Relaxed structures from a DFT study of Fe on Al's site in InAl7N8 (Cm)

They can include metastable forms and reference structures, such as a clean host or a free molecule. Learned potentials proposed many of the starting structures, and made any amorphous part.

A periodic cell (Al27FeIn4N32, charge -2, atomic moments summing to 2.9 μB), relaxed in r2SCAN with forces of up to 0.19 eV/Å left:
64
Lattice="-5.0701 6.3149 5.4776 5.0701 6.3149 -5.4776 -5.1002 6.3149 -5.4806" pbc="T T T"
Al -0.033 11.034 -8.201
N -0.741 9.469 -7.447
Al -2.634 9.498 -7.328
N -0.212 12.63 -7.279
Al -2.634 15.763 -7.327
Fe -2.933 12.63 -7.124
In -5.097 6.317 -5.473
N -2.989 6.316 -5.472
N 1.924 6.316 -5.464
N -3.162 9.481 -5.46
In 0.018 9.476 -5.497
N 2.123 9.504 -5.489
N -3.163 15.78 -5.459
Al -0.027 6.315 -5.449
Al -5.113 9.492 -5.443
Al -0.052 12.63 -5.424
Al -5.113 15.769 -5.443
N -2.911 12.63 -5.218
N -0.677 7.788 -4.505
Al -2.544 7.902 -4.539
Al 2.532 7.913 -4.532
N -5.755 8.014 -4.476
N -5.735 10.966 -4.475
Al -2.524 11.024 -4.473
Al -2.524 14.237 -4.473
N -5.734 14.295 -4.476
N -5.755 17.248 -4.476
N -0.642 11.133 -4.438
N 1.819 4.624 -2.835
N -3.187 4.651 -2.766
N -3.187 7.98 -2.766
N 1.819 8.007 -2.835
Al -0.052 4.771 -2.73
Al -5.103 7.912 -2.723
Al -0.052 7.86 -2.73
Al -5.095 11.037 -2.734
N -3.183 11.022 -2.671
Al 0.008 11.059 -2.709
Al -5.095 14.224 -2.734
N -3.183 14.239 -2.671
N -0.914 6.315 -2.047
N -5.811 9.477 -1.969
N -0.706 12.63 -1.959
Al -2.49 3.17 -1.828
N -0.583 3.151 -1.804
Al -2.828 6.316 -1.842
Al -2.49 9.461 -1.828
N -0.583 9.48 -1.804
Al -7.577 12.63 -1.819
N -5.658 12.63 -1.822
Al -2.6 12.63 -1.829
In 0.039 6.315 -0.127
N -2.948 9.442 -0.011
In -5.053 9.469 -0.019
N -3.148 6.316 0.087
Al -7.614 11.044 0.938
Al -2.538 11.033 0.945
Al -2.513 4.755 0.961
N -5.711 7.813 1.04
Al -2.513 7.876 0.961
N -5.747 11.158 0.972
N -3.154 4.77 2.78
Al -5.062 7.887 2.769
N -3.154 7.862 2.779

A periodic cell (Al27FeIn4N32, charge -3, net moment 2 μB), relaxed in HSE06 with forces of up to 0.15 eV/Å left:
64
Lattice="-5.0701 6.3149 5.4776 5.0701 6.3149 -5.4776 -5.1002 6.3149 -5.4806" pbc="T T T"
Al -0.054 11.019 -8.205
N -0.729 9.452 -7.425
Al -2.623 9.474 -7.323
Fe -3.06 12.63 -7.291
N -0.201 12.63 -7.284
Al -2.623 15.787 -7.323
In -5.087 6.315 -5.474
N -2.983 6.315 -5.462
N 1.939 6.315 -5.464
Al -5.103 9.514 -5.452
N -3.151 9.473 -5.455
In 0.026 9.459 -5.476
N 2.124 9.517 -5.502
Al -5.103 15.747 -5.452
N -3.151 15.788 -5.455
Al -0.015 6.316 -5.426
Al -0.089 12.63 -5.416
N -2.887 12.63 -5.238
N -0.663 7.781 -4.479
Al -2.532 7.898 -4.517
Al 2.547 7.933 -4.545
N -5.742 8.021 -4.493
N -5.735 10.981 -4.47
Al -2.527 11.045 -4.487
Al -2.527 14.216 -4.487
N -5.735 14.28 -4.47
N -5.742 17.24 -4.493
N -0.637 11.118 -4.433
N 1.846 4.538 -2.873
N 1.846 8.093 -2.873
N -3.226 4.631 -2.772
N -3.226 8 -2.772
Al -0.012 4.837 -2.677
Al -0.012 7.794 -2.677
Al -5.124 7.927 -2.727
Al -5.087 11.042 -2.733
N -3.176 11.023 -2.672
Al 0.011 11.049 -2.703
Al -5.087 14.218 -2.733
N -3.176 14.238 -2.672
N -1.054 6.316 -2.044
N -0.697 12.63 -1.956
N -5.8 9.494 -1.948
Al -2.485 3.178 -1.835
N -0.582 3.154 -1.802
Al -2.912 6.315 -1.834
Al -2.486 9.453 -1.835
N -0.582 9.477 -1.802
Al -7.569 12.63 -1.809
N -5.648 12.63 -1.805
Al -2.592 12.63 -1.834
In 0.066 6.316 -0.169
N -2.946 9.429 -0.024
In -5.044 9.487 0.002
N -3.183 6.315 0.111
Al -2.523 11.013 0.933
Al -2.514 4.761 0.964
N -5.707 7.828 1.045
Al -2.514 7.87 0.964
Al -7.602 11.048 0.961
N -5.733 11.165 0.998
N -3.149 4.785 2.791
N -3.149 7.846 2.791
Al -5.059 7.897 2.775

A periodic cell (Al27FeIn4N32, charge -2, net moment 3 μB), relaxed in HSE06 with forces of up to 0.12 eV/Å left:
64
Lattice="-5.0701 6.3149 5.4776 5.0701 6.3149 -5.4776 -5.1002 6.3149 -5.4806" pbc="T T T"
Al -0.052 11.05 -8.185
N -0.738 9.464 -7.434
Fe -2.381 12.63 -7.383
Al -2.641 9.498 -7.324
Al -2.641 15.763 -7.323
N -0.285 12.631 -7.249
N -3.007 6.315 -5.472
N 1.913 6.315 -5.464
In 5.055 6.315 -5.47
N -3.175 9.474 -5.455
In 0.005 9.473 -5.484
N 2.109 9.493 -5.489
In -5.039 12.631 -5.538
N -3.177 15.787 -5.456
Al -0.036 6.316 -5.442
Al -5.125 9.481 -5.44
Al -0.022 12.631 -5.42
Al -5.125 15.78 -5.44
N -2.993 12.631 -5.32
N -0.702 7.784 -4.498
Al -2.568 7.9 -4.534
Al 2.515 7.906 -4.5
N -5.76 8.01 -4.47
N -5.75 10.955 -4.475
Al -2.55 11.061 -4.515
Al -2.55 14.2 -4.515
N -5.75 14.306 -4.474
N -5.759 17.251 -4.47
N -0.658 11.146 -4.447
N 1.785 4.588 -2.822
N 1.785 8.043 -2.821
N -3.177 4.688 -2.739
Al -0.045 4.752 -2.741
Al -5.122 7.896 -2.708
N -3.177 7.943 -2.739
Al -0.044 7.88 -2.742
Al -5.103 11.033 -2.733
N -3.191 11.023 -2.69
Al -0.009 11.06 -2.711
Al -5.102 14.228 -2.733
N -3.191 14.238 -2.691
N -0.779 6.316 -1.972
N -5.808 9.481 -1.957
N -0.719 12.63 -1.956
N -0.601 3.146 -1.802
Al -2.505 3.163 -1.829
Al -2.705 6.315 -1.82
Al -2.506 9.468 -1.828
N -0.603 9.485 -1.802
Al -7.589 12.63 -1.818
N -5.667 12.631 -1.818
Al -2.614 12.63 -1.832
In -5.067 9.473 -0.007
N -2.963 9.453 -0.011
N -3.125 6.315 0.08
Al -7.638 11.045 0.943
Al -2.525 4.738 0.969
N -5.728 7.8 1.031
Al -2.525 7.894 0.969
Al -2.554 11.04 0.978
N -5.772 11.162 0.98
N -3.166 4.776 2.784
Al -5.079 7.885 2.767
N -3.165 7.855 2.785

A periodic cell (Al27FeIn4N32, charge +2, net moment 1 μB), relaxed in HSE06 with forces of up to 0.11 eV/Å left:
64
Lattice="-5.0701 6.3149 5.4776 5.0701 6.3149 -5.4776 -5.1002 6.3149 -5.4806" pbc="T T T"
Al -0.05 10.985 -8.227
N -0.737 9.46 -7.431
Al -2.603 9.439 -7.266
Fe -2.528 12.63 -7.301
N -0.712 12.63 -7.293
Al -2.602 15.822 -7.266
N -2.939 12.631 -5.591
N -2.969 6.315 -5.475
N 1.913 6.316 -5.466
In 0.004 9.465 -5.483
N 2.106 9.459 -5.459
Al -0.044 6.315 -5.444
Al -5.126 9.472 -5.449
N -3.173 9.46 -5.449
Al -0.037 12.63 -5.383
Al -5.126 15.79 -5.449
N -3.173 15.8 -5.449
Al 2.563 7.868 -4.573
N -0.66 7.788 -4.457
Al -2.55 7.879 -4.516
N -5.751 7.995 -4.482
N -5.74 10.949 -4.477
Al -2.532 10.992 -4.523
N -0.676 11.149 -4.469
N -5.74 14.312 -4.477
Al -2.532 14.269 -4.523
N -5.751 17.266 -4.482
Al -5.12 7.961 -2.75
N -3.216 4.727 -2.702
Al -0.077 4.769 -2.708
N 1.925 4.852 -2.667
N 1.925 7.779 -2.667
N -3.216 7.905 -2.702
Al -0.077 7.862 -2.708
Al -5.103 11.046 -2.727
N -3.185 11.038 -2.738
Al -0.023 11.066 -2.72
Al -5.103 14.215 -2.727
N -3.184 14.222 -2.738
N -5.807 9.486 -1.954
N -0.713 12.63 -1.961
N -0.748 6.316 -1.942
Al -2.511 3.156 -1.823
N -0.58 3.169 -1.82
Al -2.633 6.316 -1.815
Al -2.511 9.475 -1.822
N -0.58 9.461 -1.82
Al -7.582 12.63 -1.829
N -5.665 12.63 -1.819
Al -2.6 12.63 -1.844
N -3.178 6.315 0.033
In -0.024 6.315 -0.011
In -5.066 9.481 -0.006
N -2.964 9.487 0.019
In -10.137 12.63 -0.023
Al -2.507 11.078 0.904
Al -2.533 4.728 0.955
N -5.746 7.796 1.008
Al -2.532 7.903 0.955
Al -7.62 11.067 0.962
N -5.73 11.158 1.021
N -3.174 4.737 2.76
Al -5.092 7.88 2.758
N -3.174 7.894 2.76

A periodic cell (Al27FeIn4N32, charge +2, net moment 3 μB), relaxed in HSE06:
64
Lattice="-5.0701 6.3149 5.4776 5.0701 6.3149 -5.4776 -5.1002 6.3149 -5.4806" pbc="T T T"
Al -0.044 10.978 -8.234
N -0.739 9.464 -7.43
Al -2.605 9.439 -7.267
Fe -2.531 12.63 -7.29
N -0.663 12.63 -7.257
Al -2.605 15.821 -7.267
N -2.976 6.316 -5.477
Al -0.046 6.316 -5.454
N 1.912 6.315 -5.47
In 0.005 9.469 -5.481
N 2.108 9.468 -5.469
N -2.932 12.63 -5.496
Al -5.123 9.475 -5.448
N -3.171 9.473 -5.448
Al -0.027 12.631 -5.367
Al -5.123 15.786 -5.448
N -3.171 15.788 -5.448
Al 2.551 7.876 -4.583
N -0.673 7.786 -4.473
Al -2.556 7.882 -4.524
N -5.757 7.995 -4.483
N -5.74 10.95 -4.477
Al -2.53 11.003 -4.496
N -0.669 11.145 -4.462
N -5.74 14.31 -4.477
Al -2.53 14.257 -4.496
N -5.757 17.266 -4.483
Al -5.114 7.967 -2.757
N -3.213 4.73 -2.704
Al -0.081 4.765 -2.731
N 1.903 4.817 -2.722
N 1.903 7.814 -2.722
N -3.213 7.901 -2.704
Al -0.081 7.866 -2.731
Al -5.106 11.046 -2.726
N -3.19 11.032 -2.719
Al -0.021 11.066 -2.716
Al -5.106 14.215 -2.726
N -3.19 14.229 -2.719
N -5.809 9.482 -1.952
N -0.716 12.63 -1.959
N -0.734 6.315 -1.947
Al -2.508 3.159 -1.825
N -0.574 3.172 -1.82
Al -2.624 6.315 -1.815
Al -2.508 9.472 -1.825
N -0.575 9.459 -1.82
Al -7.584 12.63 -1.827
N -5.671 12.63 -1.822
Al -2.605 12.631 -1.841
N -3.166 6.316 0.033
In -0.005 6.316 -0.012
In -5.065 9.477 -0.004
N -2.962 9.478 0.008
In -10.144 12.63 -0.023
Al -2.52 11.07 0.895
Al -2.532 4.73 0.955
N -5.739 7.801 1.016
Al -2.532 7.901 0.956
Al -7.627 11.064 0.954
N -5.743 11.16 1.004
N -3.174 4.74 2.761
Al -5.092 7.881 2.762
N -3.174 7.892 2.761

A periodic cell (Al27FeIn4N32, charge +3, net moment 2 μB), relaxed in DD-RSH-CAM with forces of up to 0.21 eV/Å left:
64
Lattice="-5.0701 6.3149 5.4776 5.0701 6.3149 -5.4776 -5.1002 6.3149 -5.4806" pbc="T T T"
Al -0.03 11.017 -8.193
N -0.741 9.461 -7.439
Al -2.626 9.453 -7.313
Fe -2.542 12.63 -7.326
N -0.567 12.631 -7.263
Al -2.626 15.808 -7.313
N -2.93 6.316 -5.461
N 1.955 6.315 -5.46
Al -5.114 9.479 -5.46
N -3.168 9.476 -5.456
In -0.004 9.487 -5.514
N 2.094 9.473 -5.46
Al -5.114 15.781 -5.46
N -3.168 15.785 -5.456
N -2.961 12.63 -5.392
N -0.712 7.722 -4.482
Al -2.612 7.942 -4.493
Al 2.54 7.911 -4.531
N -5.727 8.014 -4.466
N -5.733 10.937 -4.476
Al -2.554 10.998 -4.472
N -0.68 11.15 -4.466
N -5.733 14.324 -4.476
Al -2.554 14.263 -4.472
N -5.727 17.247 -4.466
N 1.865 4.701 -2.755
N 1.866 7.93 -2.756
N -3.193 4.715 -2.699
Al -0.033 4.749 -2.711
Al -5.101 7.929 -2.716
N -3.193 7.916 -2.699
Al -0.033 7.882 -2.711
Al -5.096 11.031 -2.731
N -3.185 11.029 -2.695
Al -0.009 11.06 -2.719
Al -5.096 14.23 -2.731
N -3.185 14.232 -2.695
N -0.712 6.315 -1.974
N -5.811 9.485 -1.961
N -0.689 12.63 -1.97
Al -7.576 12.63 -1.887
Al -2.504 3.156 -1.81
N -0.59 3.16 -1.822
Al -2.619 6.315 -1.829
Al -2.504 9.475 -1.81
N -0.59 9.471 -1.822
N -5.665 12.63 -1.835
Al -2.597 12.63 -1.845
N -3.127 6.316 0.033
In -0.094 6.316 -0.016
In -5.074 9.459 -0.036
N -2.976 9.473 0.017
Al -5.032 12.63 -0.047
In -0.106 12.63 -0.005
Al -5.066 6.315 0.055
Al -2.53 11.035 0.946
Al -2.536 4.733 0.962
N -5.751 7.796 1.012
Al -2.536 7.898 0.962
Al -7.682 11.004 0.985
N -5.782 11.224 0.996
N -3.17 4.761 2.759
Al -5.079 7.886 2.759
N -3.17 7.871 2.76

A periodic cell (Al27FeIn4N32, charge +1, net moment 4 μB), relaxed in DD-RSH-CAM with forces of up to 0.20 eV/Å left:
64
Lattice="-5.0701 6.3149 5.4776 5.0701 6.3149 -5.4776 -5.1002 6.3149 -5.4806" pbc="T T T"
Al -0.035 10.97 -8.229
N -0.74 9.458 -7.435
Al -2.628 9.453 -7.305
Fe -2.567 12.63 -7.33
N -0.553 12.63 -7.263
Al -2.628 15.808 -7.304
N -2.99 6.315 -5.477
N 1.912 6.316 -5.452
In -0.008 9.472 -5.486
N 2.101 9.485 -5.476
Al -0.047 6.315 -5.444
Al -5.126 9.476 -5.447
N -3.172 9.47 -5.449
N -2.959 12.631 -5.427
Al -5.126 15.785 -5.447
N -3.172 15.79 -5.449
Al 2.534 7.906 -4.551
N -0.677 7.788 -4.474
Al -2.553 7.883 -4.536
N -5.758 8.004 -4.474
N -5.741 10.949 -4.471
Al -2.534 11.019 -4.499
N -0.663 11.149 -4.456
Al -2.534 14.242 -4.499
N -5.741 14.311 -4.471
N -5.758 17.257 -4.474
N 1.88 4.702 -2.754
N 1.88 7.93 -2.753
Al -5.105 7.976 -2.751
N -3.199 4.727 -2.715
Al -0.042 4.743 -2.737
N -3.199 7.904 -2.714
Al -0.042 7.888 -2.738
Al -5.102 11.044 -2.721
N -3.187 11.028 -2.711
Al -0.019 11.07 -2.711
Al -5.102 14.217 -2.721
N -3.187 14.233 -2.711
N -0.716 6.316 -1.967
N -5.81 9.488 -1.958
N -0.721 12.63 -1.955
Al -2.506 3.16 -1.818
N -0.586 3.161 -1.815
Al -2.612 6.315 -1.825
Al -2.506 9.472 -1.818
N -0.586 9.47 -1.815
Al -7.59 12.63 -1.827
N -5.67 12.63 -1.821
Al -2.608 12.63 -1.827
N -3.151 6.316 0.033
In -0.016 6.315 -0.016
In -5.078 9.474 -0.009
N -2.969 9.461 0.001
Al -5.086 6.316 0.11
Al -2.536 11.04 0.926
Al -7.622 11.062 0.941
Al -2.532 4.733 0.96
N -5.733 7.796 1.022
Al -2.532 7.899 0.96
N -5.747 11.158 1.004
N -3.172 4.76 2.764
Al -5.088 7.876 2.767
N -3.172 7.871 2.765
In -5.064 6.316 5.471

A periodic cell (Al27FeIn4N32, net moment 5 μB), relaxed in DD-RSH-CAM with forces of up to 0.12 eV/Å left:
64
Lattice="-5.0701 6.3149 5.4776 5.0701 6.3149 -5.4776 -5.1002 6.3149 -5.4806" pbc="T T T"
Al -0.022 11.026 -8.206
N -0.737 9.475 -7.438
Al -2.629 9.46 -7.312
Fe -2.527 12.631 -7.311
N -0.531 12.629 -7.285
Al -2.628 15.801 -7.313
N -2.986 6.315 -5.475
N -3.168 9.475 -5.454
In -0.003 9.477 -5.487
N 2.103 9.483 -5.479
N -3.168 15.784 -5.455
Al -0.036 6.316 -5.439
N 1.921 6.315 -5.45
Al -5.125 9.474 -5.443
N -2.997 12.632 -5.409
Al -0.018 12.628 -5.425
Al -5.124 15.788 -5.441
N -0.678 7.787 -4.479
Al -2.552 7.891 -4.532
Al 2.533 7.91 -4.535
N -5.757 8.005 -4.468
N -5.758 10.939 -4.466
Al -2.552 11.048 -4.505
N -0.672 11.159 -4.465
Al -2.551 14.214 -4.504
N -5.757 14.322 -4.466
N -5.757 17.257 -4.466
N 1.865 4.696 -2.751
N 1.866 7.936 -2.75
N -3.178 4.717 -2.723
Al -0.039 4.744 -2.736
Al -5.094 7.917 -2.73
N -3.18 7.916 -2.723
Al -0.039 7.888 -2.736
Al -5.109 11.035 -2.725
N -3.193 11.027 -2.702
Al -0.022 11.071 -2.723
Al -5.108 14.229 -2.724
N -3.192 14.232 -2.7
N -0.716 6.316 -1.965
N -5.806 9.471 -1.963
N -0.722 12.63 -1.958
Al -2.506 3.162 -1.825
N -0.59 3.153 -1.815
Al -2.616 6.316 -1.829
Al -2.504 9.47 -1.825
N -0.589 9.478 -1.813
Al -7.587 12.63 -1.827
N -5.667 12.632 -1.814
Al -2.612 12.629 -1.829
N -3.135 6.317 0.035
In -0.003 6.316 0.001
In -5.075 9.47 -0.009
N -2.968 9.462 -0.002
In -10.164 12.629 -0.007
Al -2.537 11.035 0.942
Al -7.622 11.054 0.945
Al -2.536 4.734 0.96
N -5.741 7.785 1.011
Al -2.535 7.899 0.962
N -5.748 11.159 0.999
N -3.176 4.765 2.768
Al -5.093 7.874 2.754
N -3.177 7.866 2.77

A periodic cell (Al27FeIn4N32, charge -1, net moment 4 μB), relaxed in DD-RSH-CAM with forces of up to 0.11 eV/Å left:
64
Lattice="-5.0701 6.3149 5.4776 5.0701 6.3149 -5.4776 -5.1002 6.3149 -5.4806" pbc="T T T"
Al -0.021 11.041 -8.193
N -0.739 9.478 -7.439
Al -2.639 9.471 -7.327
Fe -2.518 12.63 -7.322
N -0.417 12.63 -7.27
Al -2.639 15.79 -7.328
N -2.998 6.315 -5.476
N 1.919 6.316 -5.452
In 5.062 6.315 -5.475
N -3.169 9.476 -5.456
In -0.002 9.478 -5.487
N 2.104 9.497 -5.49
In -5.072 12.631 -5.494
N -3.169 15.784 -5.457
Al -0.036 6.315 -5.441
Al -5.124 9.476 -5.438
Al -5.124 15.785 -5.437
N -3 12.631 -5.317
N -0.69 7.786 -4.492
Al -2.557 7.894 -4.538
Al 2.523 7.923 -4.528
N -5.758 8.006 -4.463
N -5.756 10.943 -4.467
Al -2.552 11.054 -4.495
N -0.664 11.156 -4.457
Al -2.552 14.208 -4.494
N -5.756 14.318 -4.467
N -5.758 17.255 -4.462
N 1.821 4.62 -2.809
N 1.82 8.012 -2.809
N -3.167 4.707 -2.732
Al -0.037 4.737 -2.745
Al -5.092 7.904 -2.716
N -3.167 7.924 -2.732
Al -0.038 7.894 -2.745
Al -5.109 11.029 -2.725
N -3.195 11.022 -2.685
Al -0.018 11.07 -2.719
Al -5.109 14.232 -2.725
N -3.195 14.239 -2.685
N -0.724 6.315 -1.971
N -5.809 9.468 -1.961
N -0.724 12.631 -1.957
N -0.596 3.145 -1.806
Al -2.502 3.165 -1.826
Al -2.631 6.316 -1.829
Al -2.502 9.467 -1.826
N -0.596 9.486 -1.806
Al -7.588 12.631 -1.824
N -5.668 12.63 -1.817
Al -2.616 12.63 -1.826
Al -5.085 6.315 0.047
N -3.124 6.315 0.047
N -2.966 9.449 -0.012
In -5.072 9.468 -0.01
Al -2.547 11.023 0.949
Al -7.627 11.051 0.94
Al -2.53 4.739 0.962
N -5.734 7.789 1.021
Al -2.529 7.892 0.962
N -5.76 11.16 0.986
N -3.174 4.777 2.772
Al -5.088 7.876 2.758
N -3.174 7.855 2.772

A periodic cell (Al27FeIn4N32, charge -2, net moment 3 μB), relaxed in DD-RSH-CAM with forces of up to 0.10 eV/Å left:
64
Lattice="-5.0701 6.3149 5.4776 5.0701 6.3149 -5.4776 -5.1002 6.3149 -5.4806" pbc="T T T"
Al -0.035 11.047 -8.185
N -0.741 9.472 -7.434
Fe -2.412 12.63 -7.363
Al -2.646 9.486 -7.327
N -0.263 12.63 -7.255
Al -2.645 15.774 -7.328
N -3.014 6.316 -5.474
N 1.908 6.316 -5.456
In 5.048 6.316 -5.473
N -3.178 9.475 -5.452
In -0.001 9.476 -5.485
N 2.103 9.5 -5.489
In -5.052 12.63 -5.53
N -3.177 15.786 -5.452
Al -0.043 6.315 -5.447
Al -5.13 9.477 -5.44
Al -5.129 15.784 -5.44
N -3.011 12.63 -5.267
N -0.696 7.784 -4.502
Al -2.559 7.897 -4.54
Al 2.522 7.918 -4.51
N -5.755 8.008 -4.463
N -5.749 10.948 -4.47
Al -2.548 11.061 -4.501
Al -2.549 14.198 -4.5
N -5.749 14.312 -4.471
N -5.755 17.253 -4.463
N -0.655 11.148 -4.448
N 1.783 4.556 -2.845
N 1.782 8.076 -2.844
N -3.166 4.685 -2.745
Al -0.039 4.743 -2.748
Al -5.105 7.899 -2.707
N -3.166 7.946 -2.746
Al -0.039 7.887 -2.747
Al -5.107 11.027 -2.728
N -3.195 11.018 -2.682
Al -0.013 11.068 -2.711
Al -5.107 14.234 -2.728
N -3.196 14.243 -2.682
N -0.757 6.315 -1.976
N -5.81 9.474 -1.956
N -0.729 12.631 -1.954
N -0.607 3.142 -1.804
Al -2.507 3.163 -1.822
Al -2.69 6.316 -1.831
Al -2.505 9.468 -1.823
N -0.605 9.49 -1.803
Al -7.597 12.631 -1.82
N -5.674 12.63 -1.824
Al -2.622 12.63 -1.828
N -2.966 9.446 -0.012
In -5.07 9.47 -0.008
Al -5.086 6.315 0.055
N -3.115 6.316 0.07
Al -7.63 11.05 0.937
Al -2.521 4.74 0.967
N -5.725 7.798 1.03
Al -2.521 7.891 0.967
Al -2.549 11.027 0.967
N -5.767 11.161 0.976
N -3.169 4.78 2.779
Al -5.083 7.878 2.767
N -3.169 7.851 2.779

A periodic cell (Al27FeIn4N32, charge -3, net moment 2 μB), relaxed in DD-RSH-CAM with forces of up to 0.14 eV/Å left:
64
Lattice="-5.0701 6.3149 5.4776 5.0701 6.3149 -5.4776 -5.1002 6.3149 -5.4806" pbc="T T T"
Al -0.069 11.029 -8.215
N -0.733 9.461 -7.427
Al -2.624 9.467 -7.324
Fe -2.813 12.63 -7.268
N -0.435 12.63 -7.31
Al -2.624 15.793 -7.324
In -5.092 6.315 -5.475
N -2.983 6.316 -5.458
N 1.943 6.315 -5.461
In 0.012 9.459 -5.477
N 2.111 9.519 -5.504
Al -5.094 9.572 -5.471
Al -0.101 12.63 -5.452
Al -5.094 15.688 -5.471
Al -0.018 6.315 -5.403
N -3.129 9.462 -5.442
N -3.129 15.799 -5.442
N -2.873 12.63 -5.19
Al 2.562 7.945 -4.562
N -0.656 7.789 -4.463
Al -2.527 7.887 -4.508
N -5.73 8.042 -4.51
Al -2.523 11.035 -4.471
Al -2.523 14.226 -4.471
N -5.73 17.219 -4.51
N -5.776 10.988 -4.439
N -0.634 11.132 -4.446
N -5.776 14.272 -4.439
N 1.87 4.562 -2.872
N 1.87 8.069 -2.872
N -3.229 4.681 -2.743
Al 0.001 4.774 -2.652
Al -5.139 7.916 -2.738
Al 0.002 7.857 -2.652
N -3.229 7.951 -2.743
Al -5.112 11.045 -2.727
N -3.198 11.016 -2.668
Al -0.009 11.067 -2.713
Al -5.112 14.216 -2.727
N -3.198 14.245 -2.668
N -0.943 6.315 -2.097
N -0.716 12.63 -1.956
N -5.803 9.485 -1.949
N -0.612 3.122 -1.824
Al -2.506 3.176 -1.834
Al -2.755 6.316 -1.844
Al -2.506 9.455 -1.834
N -0.612 9.509 -1.824
Al -7.577 12.63 -1.803
N -5.659 12.63 -1.783
Al -2.608 12.63 -1.835
In 0.113 6.316 -0.176
N -2.959 9.426 -0.026
In -5.059 9.487 0
N -3.196 6.315 0.053
Al -2.508 11.001 0.916
Al -2.53 4.763 0.96
N -5.704 7.814 1.031
Al -2.53 7.868 0.96
Al -7.598 11.058 0.969
N -5.726 11.157 1.014
N -3.17 4.788 2.791
N -3.17 7.843 2.791
Al -5.079 7.879 2.764

A periodic cell (Al27FeIn4N32, charge -3, net moment 4 μB), relaxed in DD-RSH-CAM with forces of up to 0.19 eV/Å left:
64
Lattice="-5.0701 6.3149 5.4776 5.0701 6.3149 -5.4776 -5.1002 6.3149 -5.4806" pbc="T T T"
Al -0.064 11.031 -8.216
N -0.744 9.453 -7.475
Al -2.634 9.473 -7.34
N -0.426 12.627 -7.3
Al -2.639 15.778 -7.314
Fe -2.707 12.569 -7.197
In -5.102 6.333 -5.468
N -2.994 6.317 -5.459
N 1.934 6.316 -5.46
N -3.14 9.473 -5.451
In 0.012 9.481 -5.533
N 2.107 9.509 -5.49
Al -5.11 9.568 -5.453
Al -0.027 6.316 -5.423
Al -0.153 12.639 -5.416
Al -5.109 15.731 -5.446
N -3.154 15.79 -5.44
N -2.706 12.66 -5.193
N -0.667 7.817 -4.535
Al -2.538 7.889 -4.513
Al 2.531 7.937 -4.53
N -5.759 8.04 -4.488
Al -2.503 11.04 -4.463
N -5.719 14.223 -4.516
N -5.741 17.236 -4.504
N -5.804 10.959 -4.4
N -0.614 11.101 -4.422
Al -2.485 14.25 -4.446
N 1.857 4.573 -2.884
Al -0.064 7.872 -2.751
N -3.259 7.984 -2.754
N 1.815 8.023 -2.826
Al -5.105 14.202 -2.762
N -3.235 4.666 -2.741
Al -5.151 7.921 -2.723
Al -5.119 11.027 -2.707
N -3.195 11.02 -2.667
Al 0.001 11.058 -2.696
N -3.194 14.246 -2.666
Al -0.008 4.83 -2.621
N -1.008 6.389 -2.195
N -0.709 12.633 -1.953
Al -2.78 6.333 -1.866
N -5.821 9.472 -1.924
N -0.609 3.137 -1.802
Al -2.502 3.176 -1.819
Al -2.506 9.453 -1.833
N -0.596 9.481 -1.808
Al -7.576 12.626 -1.803
N -5.659 12.628 -1.798
Al -2.604 12.635 -1.834
In 0.132 6.193 -0.186
N -3.205 6.309 0.048
N -2.93 9.422 -0.029
In -5.03 9.503 0.01
Al -2.507 7.845 0.936
Al -2.518 11.004 0.915
Al -2.552 4.761 0.969
Al -7.595 11.067 0.977
N -5.726 11.166 1.012
N -5.667 7.858 1.061
N -3.173 4.777 2.807
N -3.145 7.839 2.781
Al -5.056 7.896 2.781

A periodic cell (Al27FeIn4N32, charge +2, net moment 1 μB), relaxed in DD-RSH-CAM:
64
Lattice="-5.0701 6.3149 5.4776 5.0701 6.3149 -5.4776 -5.1002 6.3149 -5.4806" pbc="T T T"
Al -0.024 10.975 -8.23
N -0.735 9.464 -7.431
Al -2.601 9.411 -7.268
Fe -2.541 12.63 -7.315
N -0.541 12.63 -7.275
N -2.975 6.315 -5.479
N 1.92 6.315 -5.464
In 0.002 9.47 -5.484
N 2.105 9.475 -5.472
Al -0.042 6.315 -5.446
Al -5.124 9.474 -5.445
N -3.167 9.463 -5.448
N -2.99 12.631 -5.428
Al -5.124 15.787 -5.445
N -3.167 15.798 -5.448
Al 2.565 7.889 -4.599
N -0.673 7.785 -4.472
Al -2.553 7.878 -4.527
N -5.75 7.998 -4.476
N -5.748 10.939 -4.469
Al -2.526 10.99 -4.5
N -0.668 11.148 -4.46
N -5.747 14.322 -4.469
Al -2.526 14.271 -4.499
N -5.751 17.263 -4.475
N 1.853 4.682 -2.762
N 1.853 7.949 -2.762
Al -5.094 7.97 -2.753
N -3.194 4.724 -2.708
Al -0.109 4.749 -2.723
N -3.194 7.907 -2.709
Al -0.109 7.882 -2.723
Al -5.106 11.045 -2.724
N -3.191 11.035 -2.722
Al -0.026 11.069 -2.715
Al -5.105 14.216 -2.725
N -3.19 14.225 -2.721
N -5.805 9.482 -1.954
N -0.717 12.63 -1.959
N -0.724 6.315 -1.949
Al -2.513 3.154 -1.823
N -0.592 3.16 -1.813
Al -2.621 6.316 -1.817
Al -7.671 9.535 -1.791
Al -2.513 9.477 -1.822
N -0.592 9.471 -1.813
Al -7.58 12.63 -1.827
N -5.667 12.631 -1.819
Al -2.602 12.63 -1.843
N -3.154 6.315 0.035
In -0.04 6.316 0.001
In -5.068 9.477 -0.006
N -2.965 9.471 0.006
In -10.146 12.63 -0.019
Al -5.081 6.315 0.117
Al -2.505 11.057 0.879
Al -2.53 4.728 0.959
N -5.738 7.797 1.017
Al -2.53 7.902 0.958
Al -7.623 11.068 0.951
N -5.743 11.161 1.006
N -3.178 4.754 2.761
Al -5.095 7.877 2.763
N -3.178 7.878 2.76
